Computed values

Within PET-OMAD-S (machine-learned potential), the (11-20) surface of BiP (R3m) (6.1 Å film) is found to have a surface energy σ of 0.8 J m⁻². A (10$\bar{1}$0)-oriented surface of L1₁-ordered PtCu (5.5 Å film) was studied in PET-OMat-S (machine-learned potential), where its surface energy σ equals 1.8 J m⁻². Within PET-MAD-S 1.6+D3(BJ) (machine-learned potential), the (11-20) surface of Al5PAs3Sb (R3m) (6.1 Å film) is found to have a surface energy σ of 0.9 J m⁻². Within r2SCAN, the (11-20) surface of Ga2AsSb (P3m1) (8.3 Å film) is found to have a surface energy σ of 0.5 J m⁻². The (101) surface of C16 Zr2Ni (I4/mcm) (4.1 Å film) was studied in r2SCAN (remark: doubtful: it includes the strain energy of another functional's geometry), where its surface energy σ equals 1.8 J m⁻². A (010)-oriented surface of sinoite (disilicon dinitride oxide) (8.3 Å film) was studied in PBEsol, where its surface energy σ equals 2.2 J m⁻². Experimentally, Zr (α (hcp), P63/mmc) has a mean surface energy of 1.9 J/m². Within PBEsol, a (0001)-oriented surface of α-zirconium (7.8 Å film) is found to have a surface energy σ of 1.8 J m⁻². Within optB88-vdW, a (11$\bar{2}$0)-oriented surface of CaCuP (P6$_{3}$/mmc) (8.0 Å film) (remark: doubtful: it includes the strain energy of another functional's geometry) is found to have a surface energy σ of 1.3 J m⁻². A (110)-oriented surface of NiFe (P4mm) (7.1 Å film) was studied in RPBE (remark: doubtful: it includes the strain energy of another functional's geometry), where its surface energy σ equals 2.4 J m⁻². The (100) surface of HfTiO4 (I-4m2) (7.8 Å film) was studied in PBEsol+U, where its surface energy σ equals 0.9 J m⁻². Within PBEsol, a (100)-oriented surface of molybdenum diarsenide (C2/m) (15.8 Å film) is found to have a surface energy σ of 1.3 J m⁻². A (110)-oriented surface of NaAgO (F$\bar{4}$3m) (10.1 Å film) was studied in PBE, where its surface energy σ equals 0.2 J m⁻². A (11$\bar{2}$0)-oriented surface of ordered Ga$_{0.75}$Al$_{0.25}$As$_{0.75}$Sb$_{0.25}$ (P3m1) (6.2 Å film) was studied in PBE, where its surface energy σ equals 0.5 J m⁻². Within PBEsol, the (001) surface of LuN (Fm-3m) (9.4 Å film) is found to have a surface energy σ of 1.3 J m⁻². Within r2SCAN, a (11$\bar{2}$0)-oriented surface of AlBSb$_{2}$ (R3m) (6.0 Å film) is found to have a surface energy σ of 0.5 J m⁻². A (10$\bar{1}$1)-oriented surface of β-quartz-type beryllium fluoride (10.0 Å film) was studied in PBE (remark: doubtful: it includes the strain energy of another functional's geometry), where its surface energy σ equals 0.7 J m⁻².